Ca2RhPt3As4 in No. 115
functional: DFT-r2SCAN
density of states at the Fermi level: 0.61 per eV per atom

ScCoNi in No. 74
functional: DFT-r2SCAN
density of states at the Fermi level: 0.72 per eV per atom